Simulation summary

regular Si-O bond near the interface of SiO2 on Si0.75Ge0.25(001) strained to Si, 0.6 Å into the Si0.75Ge0.25 from interface 1, total charge 0, reaction: Si-O + H2O → Si-OH + H-O
functional: RPBE
remark: one path at one site in one model; not checked against measurements
initial-state energy on the reaction path, measured from the bare neutral site and isolated H₂O: 0.71 eV
energy at the top of the minimum-energy path relative to the unreacted neutral site and isolated H₂O: 2.25 eV

Ti-substituted Pca2₁ HfO₂, 6.25% of cation sites, film orientation (111), biaxial strain +1%, one Hf₃₀Ti₂O₆₄ SQS, switching path: uniform, via tetragonal
functional: DFT (LDA)
remark: the same calculation in r2SCAN+rVV10 missed its lab check; the tetragonal structure is distorted; real films switch at far lower fields
intrinsic coercive field for forward switching, from the steepest slope of the energy path: 15.1 MV/cm
backward intrinsic coercive field (maximum-slope estimate from the switching path): 20.4 MV/cm

alpha-Al₂O₃ (R3̄c, No. 167), Vac_Al, charge +3, spin 2, about C1 symmetry, nucleus: O with 4 Al at 1.89 to 2.05 Å, 4.46 Å from the atom with the most spin
functional: hybrid DFT (HSE06)
remark: a lower, rearranged state exists; the state is in doubt; the ground state is unsure
¹⁷O A-tensor eigenvalue of smallest magnitude: 0.96 MHz
intermediate-magnitude principal value of the ¹⁷O hyperfine tensor: 1.04 MHz
largest-magnitude principal value of the ¹⁷O hyperfine tensor: -30.9 MHz
core-polarization contribution to the ¹⁷O isotropic hyperfine coupling constant: 8.88 MHz

NH3 adsorbed on Ru(10-15)
functional: rev-vdW-DF2
adsorption zero-point energy difference, adsorbed minus free state: 0.1 eV
net Bader charge of the adsorbate: 0.14 e
ΔWF on adsorption, 1.35 nm² per adsorbate: -0.61 eV
highest adsorbate normal-mode frequency (harmonic approximation): 3440 cm^-1

non-crystalline In–Ga–Zn oxide with [In]:[Ga]:[Zn] = 4:2:3, O atom (bonded to 4 In; 3.08 Å from the defect) at interstitial H (charge +1; as a hydroxyl; nearest metals Zn at 2.3 Å, Zn at 2.6 Å, Zn at 2.7 Å, In at 2.8 Å and In at 2.8 Å)
functional: DFT (r2SCAN)
remark: not checked against measurements; a learned potential made the glass; without the cell's charged background, about 0.2 eV higher per unit of positive charge; with the core hole its sign may differ
initial-state O 1s core-level binding energy shift relative to the O average in the defect-free film: 0.46 eV
ΔE_B(O 1s, initial state) with respect to the same site in the defect-free cell: 0.20 eV

polar orthorhombic (Pca21) ZrO2 with Y on 6.25% of the cation sites and compensating vacancies on 1.56% of the O sites, (111) film at 0% biaxial strain, one quasi-random Zr30Y2O63 cell
functional: DFT (LDA)
remark: not checked against measurements
cell parameter a: 5.215 angstrom
lattice parameter b: 5.033 angstrom
c: 5.066 angstrom

zinc selenide ZnSe, Ge_Zn
functional: DD-RSH-CAM
minimum Ge–Se interatomic distance in charge state +2: 2.38 angstrom
germanium displacement from the lattice site in the +2 charge state: 0.00 angstrom
minimum Ge–Se interatomic distance in charge state +1: 2.50 angstrom
germanium displacement from the lattice site in the +1 charge state: 0.06 angstrom
minimum Ge–Se interatomic distance in charge state 0: 2.59 angstrom
germanium displacement from the lattice site in the 0 charge state: 0.26 angstrom

an O vacancy with added S near the interface of amorphous Al2O3 on amorphous InGaZn4O7, 0.1 Å into the amorphous Al2O3 from interface 1
functional: TASK
remark: one site in one model; one charge is only metastable; the glass itself may hold the carrier; includes a wider rearrangement of the stack; the same calculation in HSE06 missed its lab check
+1/0 trap level above the valence band edge of amorphous InGaZn₄O₇: -0.44 eV

elementary step Rh(C₂H₄)(acac)* → Rh(C₂H₄)* + acac* over the Rh(211) slab, acac: acetylacetonate
functional: optB88-vdW//rev-vdW-DF2
remark: this method puts whole depositions too far uphill
ΔE of reaction with adsorbates at infinite separation: -0.34 eV

an intermediate of the gas-phase ligand exchange TaF5 + Al(CH3)2Cl → TaClF4 + Al(CH3)2F, singlet, with both the old and the new bonds
functional: PBE0-D3(BJ)//ωB97X-D3(BJ)
remark: not checked against measurements
298 K enthalpy referenced to the isolated reactants: -121.5 kJ/mol

amorphous In-Ga-Zn oxide (In:Ga:Zn = 3:2:1), O atom (bonded to 2 Ga at 1.81 to 1.83 Å), defect-free, quenched sample 1
functional: LAK on r2SCAN geometries
remark: such values missed their lab check; a learned potential made the glass
¹⁷O quadrupole coupling constant (C_Q): 4.60 MHz

hydrolytic Si–F scission in Si(OH)₂F-F by H₃O⁺ under acidic aqueous conditions, with 3 extra explicit water molecules and 1 M etchant, via an associative route
functional: ωB97M-V/SMD//B3LYP-D4
remark: this method missed its lab check; probably too high, as the hydronium must stay beside the bond
relative free energy of the product complex (PC) at 25 °C, with the sum of the isolated reactants set to zero: 62.5 kJ/mol

reaction TiCpCl3* + SiH3* → TiCpCl2* + SiH3Cl* on Si-terminated C54-TiSi2(111)
functional: harmonic transition-state theory on rev-vdW-DF2
remark: this method missed its lab check on barriers; only an estimate, as no saddle converged
log10 k_fwd (s⁻¹ per site, unit coverages) at 200 °C: 7.2
log10 k_fwd (s⁻¹ per site, unit coverages) at 300 °C: 8.0
log10 k_fwd (s⁻¹ per site, unit coverages) at 400 °C: 8.5

non-crystalline In–Ga–Zn oxide with [In]:[Ga]:[Zn] = 1:3:2, Zn atom (bonded to 4 O; 3.87 Å from the defect) at an O vacancy holding one H (charge +1; as H on metal; the missing O was bonded to 1 In and 2 Ga; nearest metals Ga at 1.9 Å, Ga at 1.9 Å, In at 2.7 Å, Zn at 3.4 Å and In at 3.5 Å)
functional: HSE06 on r2SCAN geometries
remark: such values missed their lab check; a learned potential made the glass
C_Q(⁶⁷Zn): -29.3 MHz

amorphous SiO₂ film surface with an areal OH density of 4.1/nm², reaction O-H* + HfCp(OMe)3 → O-Hf(OMe)3* + CpH (HfCp(OMe)3 = (cyclopentadienyl)trimethoxohafnium), 10 Pa gas pressure, 1.45 nm² cell
functional: transition-state theory on ωB97M-V//r2SCAN+rVV10
remark: r2SCAN+rVV10 missed its lab check on sticking probabilities; one patch of a glass that a learned potential made; the adsorbed and transition states count from slightly different forms of the surface; the reference surface relaxed to a lower form; the slab has a lower form; with estimated vibrations
base-10 logarithm of the unimolecular rate constant from the adsorbed state in s⁻¹ at 250 °C: 1.8

gaseous GaMe3(C2H4)⁺, doublet, cation of: (ethylene)trimethylgallium
functional: ωB97X-D3(BJ)
Hirshfeld atomic charge of Ga: 0.54 e
least positive Hirshfeld group charge among the methyl ligands: -0.04 e
most positive Hirshfeld partial charge among the CH3 ligands: 0.23 e
ethylene ligand charge (Hirshfeld): 0.31 e
net Hirshfeld spin population at the Ga site: 0.14
lowest spin population on any one methyl ligand from Hirshfeld analysis: 0.05

polar orthorhombic (Pca21) HfO2 with La on 12.5% of the cation sites and W on 6.25% of the cation sites, stress-free, one quasi-random Hf26La4W2O64 cell, uniform polarization reversal with oxygen crossing the cation planes, through Pbcm
functional: DFT (LDA)
remark: not checked against measurements
energy barrier for polarization reversal: 158.4 meV per formula unit
energy of the switched state relative to the initial state, with the dopant sites unchanged: -0.7 meV per formula unit
P_s = ΔP/2 along the c axis: 73.8 μC cm⁻²

the gas-phase dissociative ionization e⁻ + ZnF(NH2) → Zn(NH2) + F⁺ + 2 e⁻
functional: CCSD(T)//ωB97X-D3(BJ)
remark: not checked against measurements
thermochemical threshold at 0 K: 22.84 eV

gaseous SnF(dmamp), name: (1-dimethylamino-2-methyl-2-propoxo)fluorotin
functional: ωB97M-V//ωB97X-D3(BJ)
Sn 5s contribution to the orbital from which the electron is removed in vertical ionisation: 27 %
Sn 5p contribution to the orbital from which the electron is removed in vertical ionisation: 25 %
O 2p contribution to the orbital from which the electron is removed in vertical ionisation: 21 %
C 2p contribution to the orbital from which the electron is removed in vertical ionisation: 9 %
F 2p contribution to the orbital from which the electron is removed in vertical ionisation: 6 %
N 2p contribution to the orbital from which the electron is removed in vertical ionisation: 6 %

5-layer stack of BN in Ab Bc Cb Ba Ac stacking, stacking sequence read from the bottom up, capital letters denote anions
functional: HSE06 on r2SCAN+rVV10 geometries
remark: not checked against measurements
conduction band minimum at M relative to the top vacuum level: -0.867 eV
share of the CBM partial charge density in layer 1 from the bottom: 3 %
share of the CBM partial charge density in layer 2 from the bottom: 12 %
share of the CBM partial charge density in layer 3 from the bottom: 28 %
share of the CBM partial charge density in layer 4 from the bottom: 32 %
share of the CBM partial charge density in layer 5 from the bottom: 25 %

gaseous MoBr5, name: molybdenum pentabromide
functional: ωB97M-V//ωB97X-D3(BJ)
Mo 4d contribution to the orbital from which the electron is removed in vertical ionisation: 64 %
Br 4p contribution to the orbital from which the electron is removed in vertical ionisation: 34 %
rms radius of the hole orbital for vertical ionization: 1.8 angstrom

gaseous SiCl, name: chlorosilylidyne radical
functional: ωB97M-V without VV10//ωB97X-D3(BJ)
permanent dipole moment (PDM): 0.89 D

the reaction TaH(Cp)* → Ta(Cp)* + H* on Si-terminated TaSi2(10-12)
functional: optB88-vdW//rev-vdW-DF2
remark: this method puts whole depositions too far uphill
ΔE of reaction with adsorbates at infinite separation: 0.12 eV

polar orthorhombic (Pca2_1) HfO₂, Gd on 3.12% of cation sites, Sc on 3.12% of cation sites, compensating O vacancies on 1.56% of O sites, stress-free cell, one SQS of composition Hf₃₀GdScO₆₃, uniform +P to -P reversal, polar ↔ spacer layers
functional: HSE06 on r2SCAN+rVV10 geometries
remark: not checked against measurements; may be too low, as this method's own top may lie elsewhere; another path to the same state is lower
energy barrier for polarization reversal: 55.4 meV per formula unit